helium–rhodium neutral-atom pair in isolation, lowest electronic state found, unrestricted calculation / scalar-relativistic ωB97M-V (remark: unlike r2SCAN's) / net unpaired electron count at an internuclear distance of 2 Å 1 / net unpaired electron count at an internuclear distance of 2.2 Å 1 / net unpaired electron count at an internuclear distance of 2.4 Å 1 / net unpaired electron count at an internuclear distance of 2.6 Å 1 / net unpaired electron count at an internuclear distance of 2.8 Å 1
2H-molybdenum(IV) sulfide [P6_3/mmc, No. 194], V_Mo, spin state with total moment 0 μB for defect charge 0 and 1 μB for defect charge -1 / r²SCAN (remark: the spin is unsure; may be a broken-symmetry spin state; such barriers missed their lab check, and real ones can be far lower) / classical barrier to hole trapping by the defect in charge state -1, from configuration-coordinate curves 0.00 eV / Eb (Marcus), hole capture, q = -1 0.00 eV
α-Al2O3 [R-3c], interstitial O, net spin 0 μB at charge 0 and 1 μB at charge -1 / DD-r2SCAN (remark: a lower electronic state was found; one charge is never the lowest (negative U); such values missed their lab check) / vertical electron photoionization energy of the defect in charge state -1 7.86 eV / vertical optical emission energy, defect to valence band, charge -1 before capture 2.29 eV
β-trisilicon tetranitride, V_Si, ground-state structure at each charge state q / HSE (remark: the supercell may bias an open shell's anisotropy; not checked against measurements) / (0/-1) charge transition level above the VBM at -1.5% hydrostatic volume change 1.205 eV / (0/-1) charge transition level above the VBM at +1.5% hydrostatic volume change 1.203 eV / CTL (0/-1) referenced to the valence band edge, -2% in-plane biaxial strain on (001) 1.198 eV / CTL (0/-1) referenced to the valence band edge, +2% in-plane biaxial strain on (001) 1.210 eV / ε(0/-1) − E_VBM for the lowest-energy orientation under [100] uniaxial stress at -1% strain 1.208 eV / ε(0/-1) − E_VBM for the lowest-energy orientation under [100] uniaxial stress at +1% strain 1.163 eV
O vacancy in the vicinity of the a-InGaZnO4/a-Al2O3 interface, with the Fermi level at the a-InGaZnO4 VBM and O2 molecules as reference state, 1.6 Å into a-InGaZnO4 from interface 2, bonds to 2 indium and 2 zinc / r²SCAN (remark: one site in one model; not checked against measurements) / defect formation energy E_f for q = 0 3.81 eV
the gas-phase dissociative electron attachment e⁻ + SiMe3(NEt2) → SiMe3⁻ + NEt2 / B2GP-PLYP-D3(BJ)//ωB97X-D3(BJ) (remark: not checked against measurements) / thermochemical threshold Eth(0 K) 3.25 eV
stack of two antiparallel ZrSe2 monolayers slipping from the AbC AcB to the AbC BaC stacking sequence, +4% in-plane biaxial strain, sites labeled bottom to top, uppercase for anions and lowercase for cations / optB86b-vdW (remark: the same calculation in r2SCAN+rVV10 missed its lab check; sensitive to the choice of valence shells) / width of a shear domain wall in the Frenkel–Kontorova model 4.16 nm
hydroxylated monoclinic HfO2(-111), with 2.3 terminal OH and 2.3 bridging OH per nm², reaction O-H* + O-ZnEt* → (O)2Zn* + C2H6 (later ligand exchange; following O-H* + ZnEt2 → O-ZnEt* + C2H6; the grafted Zn is bonded to one O and one OH of the surface), 1.31 nm² cell / r2SCAN+rVV10 / ZPE correction to the barrier -0.13 eV / ΔE_ZPE of the reaction, with the products at infinite separation -0.01 eV